First-principles data

Formula, Space group, Method, Remark, Result
"K2Te(110) on a Cu2O(110) substrate, lattice match 2", -, r2SCAN+rVV10, -, minimum distance across the interface d_min 2.48 Å
"In0.625Ga0.375As0.0625P0.9375/AlGaAs (Al content 31.25%) heterojunction, coherently strained to (001)-oriented In0.375Al0.625As", -, HSE06 + SOC, -, Ec(Al0.3125Ga0.6875As) - Ec(In0.625Ga0.375As0.0625P0.9375) 0.150 eV; Ev(In0.625Ga0.375As0.0625P0.9375) - Ev(Al0.3125Ga0.6875As) -0.305 eV; computed band gap of In0.625Ga0.375As0.0625P0.9375 1.43 eV; computed band gap of Al0.3125Ga0.6875As 1.28 eV
Hf2TiN2, No. 12, r2SCAN+rVV10, -, interfacial adhesion work with MgO(001) computed using r2SCAN+rVV10 1.54 J/m2
Ni(001) on top of LiGaO2(010), -, r2SCAN+rVV10, -, equilibrium interfacial distance d0 1.69 Å
SrTl(100) on a tetragonal ZrO2(001) substrate, -, r2SCAN+rVV10, -, minimum distance across the interface d_min 2.39 Å; potential step due to the interface dipole -0.802 eV
"Fm-3m ScAs(100) on F-43m InP(110), fit 2", -, r2SCAN+rVV10 with HSE06 band edges, this method failed a lab check: a barrier's change between two metals on one substrate, φBn 0.203 eV; φBp 1.18 eV
"Ge/AlAsP (P content 12.5%) heterojunction, coherently strained to (110)-oriented Ge", -, HSE06 + SOC, -, Ev(Ge) - Ev(AlAs0.875P0.125) 1.31 eV; computed band gap of Ge 0.716 eV; computed band gap of AlAs0.875P0.125 1.99 eV
Nb3Al2C(100)/CaTe(100) stack, -, r2SCAN+rVV10 with HSE06 band edges, this method failed a lab check: a barrier's change between two metals on one substrate, φBn 0.365 eV; φBp 1.66 eV
BN/HfS2 bilayer, -, r2SCAN+rVV10 with HSE06 band edges, this method failed a lab check: barrier for holes, Ev(HfS2) - Ev(BN) -0.200 eV
Ni3P(110)/MgSb2O6(100) stack, -, r2SCAN+rVV10 with HSE06 band edges, this method failed a lab check: a barrier's change between two metals on one substrate, φBn 0.523 eV; φBp 2.75 eV
"RuSi(100) on a trigonal SiO2(10-11) substrate, lattice match 4", -, r2SCAN+rVV10, -, minimum distance across the interface d_min 1.70 Å
Fm-3m PbS(100) on R-3m KSmS2(10-14), -, r2SCAN+rVV10, -, separation work 0.873 J/m2; minimum distance across the interface d_min 2.82 Å; potential step due to the interface dipole 0.545 eV
AuZn(110)/CdTe(110) stack, -, r2SCAN+rVV10 with HSE06 band edges, this method failed a lab check: a barrier's change between two metals on one substrate, φBn 0.312 eV; φBp 0.980 eV
"LiZnP(110)/Si(110) heterointerface, lattice match 3", -, r2SCAN+rVV10 with HSE06 band edges, -, Ev(LiZnP) - Ev(Si) -0.381 eV; Ec(LiZnP) - Ec(Si) 0.355 eV
BaZnOS(010)/CuInS2(101) heterointerface, -, r2SCAN+rVV10 with HSE06 band edges, -, Ev(BaZnOS) - Ev(CuInS2) -1.28 eV; Ec(BaZnOS) - Ec(CuInS2) 0.905 eV
"Si0.5625Ge0.3125Sn0.125/SiGe (Ge content 53.125%) heterojunction, coherently strained to (001)-oriented Ge", -, HSE06 + SOC, -, Ec(Si0.46875Ge0.53125) - Ec(Si0.5625Ge0.3125Sn0.125) -0.0792 eV; Ev(Si0.5625Ge0.3125Sn0.125) - Ev(Si0.46875Ge0.53125) -0.00726 eV; computed band gap of Si0.5625Ge0.3125Sn0.125 0.767 eV; computed band gap of Si0.46875Ge0.53125 0.681 eV
Pm-3m ZrRu(110) on P3121 Se(10-10), -, r2SCAN+rVV10, this method failed a lab check: work of separation, separation work 3.14 J/m2
"Ti3Al(10-10) on a Ba2SnO4(001) substrate, lattice match 2", -, r2SCAN+rVV10, this method failed a lab check: work of separation, separation work 1.35 J/m2
Ir(111) on a Nb5N6(0001) substrate, -, r2SCAN+rVV10, -, separation work 3.19 J/m2; minimum distance across the interface d_min 2.76 Å; work function of Ir minus that of Nb5N6 2.13 eV
hexagonal MoTe2(0001) on a cubic HfO2(111) substrate, -, r2SCAN+rVV10, -, separation work 0.498 J/m2; minimum distance across the interface d_min 3.43 Å; potential step due to the interface dipole -0.521 eV
NiSi2(110) on a Cu2HgGeS4(001) substrate, -, r2SCAN+rVV10, this method failed a lab check: work of separation, separation work 0.798 J/m2
YPdAl4Ge2, R-3m, DFT-r2SCAN, -, V/N 19.4 A^3/atom
"I4122 CdAs2(100) on Pmc21 ScAlN2(010) [wurtzite (10-10)], fit 2", -, r2SCAN+rVV10 with HSE06 band edges, -, Ev(CdAs2) - Ev(ScAlN2) 1.33 eV; Ec(CdAs2) - Ec(ScAlN2) -1.97 eV
Fm-3m TiN(100) on Pnma GdGaO3(100), -, r2SCAN+rVV10, -, minimum distance across the interface d_min 1.93 Å; potential step due to the interface dipole -0.512 eV
PtSeTe/MoTeS bilayer, -, r2SCAN+rVV10 with HSE06 band edges, "unreliable, as it has next to no gap; this method failed a lab check: barrier for holes", Ev(MoTeS) - Ev(PtSeTe) -1.20 eV
Ta3Hf on a-ZrO2, -, DFT-r2SCAN, a learned potential made the glass, Φm of the separated electrode 3.78 eV; unrelaxed W_sep 3.85 J/m2
"Fm-3m PbS(100) on F-43m InAs(110), fit 2", -, r2SCAN+rVV10 with HSE06 band edges, -, Ev(PbS) - Ev(InAs) -0.142 eV; Ec(PbS) - Ec(InAs) 0.0102 eV
Sc(0001)–1L-MoSSe (S side down) interface, -, r2SCAN+rVV10 with HSE06 band edges, "the sheet didn't stay whole; this method failed a lab check: a barrier's change between two contacts, against spectra", φBn 0.642 eV; φBp 1.31 eV
MgCl2/ZrNI bilayer, -, r2SCAN+rVV10 with HSE06 band edges, -, Ec(MgCl2) - Ec(ZrNI) 2.41 eV
BiOBr(001) on a SnSe2(0001) substrate, -, r2SCAN+rVV10, -, separation work 0.209 J/m2; minimum distance across the interface d_min 3.62 Å; potential step due to the interface dipole -0.0149 eV
"HfW2(110) on a Cu(110) substrate, lattice match 3", -, r2SCAN+rVV10, -, separation work 4.21 J/m2; minimum distance across the interface d_min 2.42 Å; work function of HfW2 minus that of Cu -0.823 eV
CuAlSe2(103) on a Sr2Sn(100) substrate, -, r2SCAN+rVV10, -, separation work 1.23 J/m2; minimum distance across the interface d_min 2.73 Å; potential step due to the interface dipole 3.42 eV